Compound, Symmetry, System, Theory, Remark, Result
amorphous ZrO2 film with TiN(001) top and bottom electrodes and 5.2 × 10¹⁴ cm⁻² of extra oxygen, -, "Zr atom (bonded to 5 O at 2.08 to 2.18 Å, 1 F at 2.24 Å and 1 N at 2.73 Å; bonded to the added F; 2.7 Å into the amorphous ZrO2 from the electrode's outer plane) at F on O's site (1.9 Å into the amorphous ZrO2 from the electrode's outer plane) in a stack", r2SCAN ΔSCF, "atoms' shifts narrowly missed their lab check; one small model of the interface; a final state screened by an electron from the metal, up to 1 eV under the poorly screened one; the oxide's binding energies are probably too high", Zr 3d XPS binding energy difference (solid vs. Fermi level minus gas-phase ZrF4 vs. vacuum level) -8.80 eV
gaseous MgCl(NHtBu), -, name: (tert-butylamido)chloromagnesium, binary-encounter-Bethe (BEB) theory on G0W0 levels//ωB97X-D3(BJ), not checked against measurements, Maxwellian electron-impact ionization rate coefficient at Te = 2 eV 6.1e-16 m³/s; Maxwellian electron-impact ionization rate coefficient at Te = 3 eV 4.6e-15 m³/s; Maxwellian electron-impact ionization rate coefficient at Te = 5 eV 2.9e-14 m³/s; Maxwellian electron-impact ionization rate coefficient at Te = 10 eV 1.5e-13 m³/s
wurtzite GaN, P63mc, "Ca on Ga's site next to F on N's site, charge 0, spin 1/2, about C1 symmetry, nucleus: Ga with 4 N at 1.93 to 1.95 Å, 3.12 Å from the atom with the most spin", DD-PBE0 on HSE06 geometries, this charge is never the stable one, ⁶⁹Ga quadrupolar coupling constant CQ 2.94 MHz; net unpaired spin inside the atomic Voronoi polyhedron 0.012 electrons
the gas-phase oxygen transfer IrCl3 + N2O → IrOCl3 + N2, -, -, ωB97X-D3(BJ), -, "ΔSr(T = 298 K, P = 1 bar) -21.3 J/(mol K); change in zero-point energy on reaction -6.2 kJ mol⁻¹"
the reaction Ir(cod)(Cp)* → Ir(cyclo[CCH2CH2CHCHCH2CH2CH])(Cp)* + H* on Ir(211) precovered with 5.5 H per nm², -, "1.82 nm² cell, cod: 1,5-cyclooctadiene", harmonic transition-state theory on optB88-vdW//rev-vdW-DF2, "the same calculation in rev-vdW-DF2 missed its lab check on clean surfaces' barriers; an adsorbate's ring lies on the surface, and has nearly left its metal; the barrier may be far too high, as the path may not begin at the reactant's lowest pose; may be too fast, as any rise to the separated fragments isn't counted", log10 of the forward rate coefficient in s⁻¹ at 200 °C 7.6; log10 of the forward rate coefficient in s⁻¹ at 300 °C 8.5; log10 of the forward rate coefficient in s⁻¹ at 400 °C 9.1
α-cristobalite SiO2(101) with 4.9 OCH3 per nm², -, "O atom (in CO; bonded to C) of reacted CO (turned into C2H3O (with CH3 from the slab, on O)), coverage 0.61 per nm²", HSE06 ΔSCF on r2SCAN+rVV10 geometries, "its lab check passed, but had no case like this; other products may be lower", "EB(O 1s) (adsorbate-free surface E_vac = 0, calibrated to one experimental line) 536.58 eV; O 1s BE shift from the substrate signal -0.22 eV"
amorphous Ga-Zn oxide (Ga:Zn = 1:5), -, "Zn atom (bonded to 4 O; 2.45 Å from the defect) at interstitial H (charge -1; as a hydroxyl; nearest metals Ga at 2.4 Å, Zn at 2.4 Å, Zn at 2.8 Å, Zn at 3.0 Å and Zn at 3.1 Å)", r2SCAN, "such values missed their lab check; a learned potential made the glass; metals trap two of the electrons, and in HSE06 such forms are almost never as stable as charge +1; includes a lasting rearrangement of the glass", ⁶⁷Zn NQCC (C_Q) 18.7 MHz; EFG asymmetry parameter η 0.37
Ga interstitial in a-Ni55W45, -, "geometry-optimized from the largest cavities, site average", r2SCAN, a learned potential made the glass, Ga Bader charge at the local minimum 0.10 e; V_Bader(Ga) at the energy minimum 12.5 Å^3; μ(Ga) at the equilibrium site 0 Bohr magnetons; relaxed NN distance around Ga 2.36 angstrom
perovskite cell of 8 SrTiO3 units with co-substitution of 1 Sr by Na and 1 Ti by Nb, -, "single stress-free SQS cell, Cm", DD-PBE0 on r2SCAN+rVV10 geometries, not checked against measurements, computed electronic band gap 3.42 eV
reactant complex of the gas-phase protolysis Cu(dmap)2 + CH3CH(CH3)OH → Cu(CH3CH(CH3)O)(dmap) + Hdmap, -, "doublet; Hdmap: 1-dimethylamino-2-propanol, dmap: 1-dimethylamino-2-propoxide", PBE0-D3(BJ)//ωB97X-D3(BJ), not checked against measurements, "H_rel (298 K, separated reactants as zero) -51.6 kJ mol⁻¹"
Si–Si bond cleavage in the silicon cluster model Si(OH)3-Si(OH)3 by HF in water, -, "1 M etchant, 3 more waters treated explicitly, associative channel", PBE0-D3(BJ)/SMD//B3LYP-D4, this method missed its lab check, "effective activation Gibbs energy at 25 °C (maximum rise above the lowest preceding minimum, reactants included) 83.3 kJ mol⁻¹; base-10 logarithm of the per-bond Eyring rate in s⁻¹ at 25 °C and an etchant concentration of 1 mol L⁻¹ -1.8"
SiO2 on Si(111) (model 2), -, "Si atom (bonded to 3 Si at 2.36 to 2.37 Å; 0.0 Å from the defect's centre; 0.6 Å into the Si from the interface) at a Si dangling bond (backed by three Si, a centre of the Pb family) (charge -1; 0.6 Å into the Si from the interface) in a stack", HSE06, one small model of the interface, ground-state IAO charge of Si -0.29 e
C2H5SH* on an otherwise adsorbate-free Ag(111) facet, -, "adsorbed without dissociation, 0.87/nm²", r2SCAN+rVV10, this method missed its lab check, adsorbate binding energy Eb (more negative = stronger binding) -0.72 eV
InSb, F-43m, "in shear on (111) along [1-10], other stresses relaxed", r2SCAN, -, Cauchy shear stress τ under 21% shear deformation 2.96 GPa; Cauchy shear stress τ under 24.5% shear deformation 3.15 GPa; Cauchy shear stress τ under 28% shear deformation 3.24 GPa; Cauchy shear stress τ under 31.5% shear deformation 3.22 GPa; Cauchy shear stress τ under 35% shear deformation 3.04 GPa
"(001)-(2×1) surface of Si, clean away from the reaction site", -, "reaction SiHCl2* → SiHCl* + Cl* (decomposition of an adsorbed fragment; the group's Cl moves to a surface Si atom that is three or more bonds from its site, and its Si atom bonds to a surface Si atom that is two bonds from its site) at the two atoms of one dimer (Si-SiHCl2 and Si-H), surface cell area 2.36 nm²", r2SCAN+rVV10, not checked against measurements; the reference surface relaxed to a lower form, "energy of reaction to the product, lowest-energy site found -0.81 eV"
Si2CN4, Aea2, Y on C's site, DD-RSH-CAM, -, "d_min(Y–N), q = -1 1.97 angstrom; Y off-site displacement, q = -1 1.73 angstrom"
a single Si adatom on bare MgO(100), -, -, rev-vdW-DF2, the same calculation in r2SCAN+rVV10 missed its lab check on barriers; assumes that the spin changes freely along the path, adatom migration barrier for hopping in the most favourable direction 0.754 eV
3C-SiC, F-43m, "Na on C's site, charge +2, 1 unpaired electron, Na relaxed off the site, no free-carrier scattering, 1e20 defects/cm³", HSE06 (partly with r2SCAN force constants) + T-matrix and Boltzmann transport, "the same calculation in r2SCAN missed its lab check on dopants that give free carriers; the defect's scattering is probably a little low; leaves out scattering by the defect's spin or reorientation; from a small supercell, whose images affect the defect strongly; rough, as an atom is too loosely held to be harmonic", 200 K lattice thermal conductivity 234 W/mK; 400 K lattice thermal conductivity 153 W/mK; 600 K lattice thermal conductivity 116 W/mK
TiC, "Fm-3m, No. 225", "K diffusion by exchange with a vacancy, substituting for Ti, as a complex with a vacant Ti site", optB86b-vdW on r2SCAN geometries, not checked against measurements; an upper bound; a lower path may be missing; activation energies built on it missed their lab check, "migration barrier in all three dimensions 5.01 eV; highest transition-state energy among the impurity hops, referenced to the ground-state impurity–vacancy complex 1.30 eV"
gaseous Nb(SH)2, -, name: bis(sulfanyl)niobium, binary-encounter-Bethe (BEB) theory on G0W0 levels//ωB97X-D3(BJ), not checked against measurements, Maxwellian electron-impact ionization rate coefficient at Te = 2 eV 1.1e-15 m³/s; Maxwellian electron-impact ionization rate coefficient at Te = 3 eV 6.7e-15 m³/s; Maxwellian electron-impact ionization rate coefficient at Te = 5 eV 3.4e-14 m³/s; Maxwellian electron-impact ionization rate coefficient at Te = 10 eV 1.4e-13 m³/s
clean GaSb(110), -, "reaction NH2N(CH3)2(g) → NH2* + N(CH3)2* (dissociative adsorption; NH2 goes to the Sb atom and N(CH3)2 to the Ga atom) at two bonded surface atoms (bare Ga and bare Sb), 1.58 nm² cell", HSE06-D3(BJ)//r2SCAN+rVV10, r2SCAN+rVV10 missed its lab check on barriers; its electronic state is in doubt, "surface reaction barrier from the adsorbed reactant, E_act 1.85 eV; TS energy vs. separated reactants 0.44 eV; reverse barrier height Eb,rev 1.90 eV"
GaSb (F-43m) with Be on 1.56% of the Ga sites (2.7×10²⁰ cm⁻³), -, "periodic array of neutral dopants, at the undoped r2SCAN+rVV10 lattice, no spin-orbit coupling", r2SCAN, not checked against measurements, "Fermi level depth below the valence band maximum (undoped host, rigid-band approximation, same hole concentration) 0.163 eV; density of states at the Fermi energy for a rigid-band model of the pristine host with equal hole density 2.6e+21 per eV per cm³"
hydrolytic cleavage of the silicon–oxygen bond of the SiO2 model compound Si(OSiH3)(OH)2-OSiH3 by H2O in an aqueous medium, -, "with 1 more explicit water, in pure H2O, adduct-forming associative path", r2SCAN-D4/SMD//B3LYP-D4, this method missed its lab check, "effective activation Gibbs energy at 25 °C (maximum rise above the lowest preceding minimum, reactants included) 100.4 kJ mol⁻¹; log10 of the pseudo-first-order Eyring rate constant per bond in s⁻¹ at 25 °C in pure water -4.8"
Ni2Si, "Pnma, No. 62", "Li-on-Ni substitution, most stable of the symmetry-inequivalent sites", RPBE on r2SCAN geometries, not checked against measurements, solution energy of Li relative to bulk Li and bulk Ni 0.35 eV
amorphous In-Zn oxide (In:Zn = 1:2), -, "O atom (of a hydroxyl; neighbours Zn at 1.89 Å (which has 4 O), Zn at 1.94 Å (4 O), Zn at 2.05 Å (4 O); H at 1.060 Å; 1.06 Å from the defect) at interstitial H (charge +1; as a hydroxyl; nearest metals Zn at 2.4 Å, Zn at 2.4 Å, Zn at 2.5 Å, Zn at 2.6 Å and In at 2.6 Å)", LAK ΔSCF on r2SCAN geometries, "a learned potential made the glass; without the cell's charged background, about 0.2 eV higher per unit of positive charge", "O 1s chemical shift in binding energy, referenced to the average of all O sites in the defect-free film 1.89 eV"
the gas-phase ligand exchange Ir(cod)Cp + AlH3 → IrH(cod) + AlH2Cp, -, "cod: 1,5-cyclooctadiene", ωB97M-V//ωB97X-D3(BJ), not checked against measurements; one step's saddle wasn't found in DFT, singlet TS enthalpy at 298 K with respect to the isolated reactants (step 1 of 2) 29.6 kJ mol⁻¹
gaseous AlMe(OSiMe3), -, name: methyl(trimethylsiloxo)aluminium, binary-encounter-Bethe (BEB) theory on G0W0 levels//ωB97X-D3(BJ), not checked against measurements, total electron-impact ionization cross section at 8 eV 0.0803 Å²; total electron-impact ionization cross section at 10 eV 0.438 Å²; total electron-impact ionization cross section at 12 eV 1.16 Å²; total electron-impact ionization cross section at 15 eV 3.41 Å²; total electron-impact ionization cross section at 20 eV 8.52 Å²; total electron-impact ionization cross section at 30 eV 15.4 Å²
monoclinic HfO2, "P21/c, No. 14", "S–Sr complex (S(O)–Sr(Hf)), charge state -2, at the O site coordinated by 3 Hf at 2.04–2.14 Å", r2SCAN, such values missed their lab check, "oxygen 1s initial-state core-level shift (CLS) in binding energy with respect to the pristine crystal, for the one atom with the lower value among 2 inequivalent types 2.3 Å from the center of the defect -0.83 eV; O 1s BE shift vs. defect-free bulk in the initial-state approximation (single atom 2.3 Å from the defect centre, higher-valued of 2 environments at this distance) -0.76 eV; initial-state O 1s core-level shift ΔEB with respect to the perfect crystal for the atom at 2.4 Å from the defect centre -0.90 eV; initial-state O 1s core-level shift ΔEB with respect to the perfect crystal for the atom at 2.8 Å from the defect centre -1.01 eV; initial-state O 1s core-level shift ΔEB with respect to the perfect crystal for the atom at 3.0 Å from the defect centre -0.53 eV; oxygen 1s initial-state core-level shift (CLS) in binding energy with respect to the pristine crystal, for the one atom with the lower value among 2 inequivalent types 3.5 Å from the center of the defect -0.77 eV"
SiO2 on GaN(1-100), -, Si atom (bonded to 4 O at 1.57 to 1.82 Å; 2.7 Å from the defect's centre; 5.3 Å into the amorphous SiO2 from the interface) at an O vacancy (charge +2; 4.3 Å into the amorphous SiO2 from the interface) in a stack, HSE06 ΔSCF, atoms' shifts narrowly missed their lab check; one small model of the interface; the frozen core made Si's shifts 12% too large in test molecules; not converged with the cell's size, XPS binding-energy shift of Si 2p from the same atom's defect-free value 2.35 eV
AlN, "P63mc, No. 186", "ordered alloy with Sn substituting for 1 of 8 Al atoms, wurtzite-derived Al7SnN8 supercell, neutral, Cm, under [0001] uniaxial tension, remaining stresses fully relaxed", RPBE, "may be of another magnetic state; the cell distorts with no load, and only one orientation of that was followed", true tensile stress at 11.2% strain 24.6 GPa; true tensile stress at 11.6% strain 24.5 GPa; true tensile stress at 11.9% strain 24.2 GPa; true tensile stress at 12.2% strain 23.9 GPa
amorphous Ga-Zn oxide (Ga:Zn = 2:1), -, "Ga atom (bonded to 4 O at 1.82 to 1.96 Å), defect-free, quenched sample 3", HSE06 on r2SCAN geometries, such values missed their lab check; a learned potential made the glass, ⁷¹Ga quadrupolar coupling constant C_Q 18.8 MHz
HfO2/SiO2 on Si(110), -, Hf atom (bonded to 5 O at 1.97 to 2.22 Å; 2.3 Å from the defect's centre; 1.4 Å into the amorphous HfO2 from the SiO2/HfO2 interface nearest the channel's upper face) at an O vacancy (charge 0; 0.6 Å into the amorphous SiO2 from the SiO2/HfO2 interface nearest the channel's upper face) in a stack, PBEsol ΔSCF on HSE06 geometries, atoms' shifts narrowly missed their lab check; one small model of the interface; a final state kept from drawing electrons into an empty level; the frozen core made Hf's shifts 21% too large in test molecules, "Hf 4f chemical shift from the average binding energy in the bulk-like region of the amorphous HfO2 in the absence of the defect 0.01 eV; Hf 4f binding energy shift due to initial-state effects, relative to the line averaged over the interior of the amorphous HfO2 before the defect is introduced 0.21 eV; Hf 4f binding energy shift arising from final-state effects, relative to the average line inside the amorphous HfO2 in the absence of the defect -0.20 eV"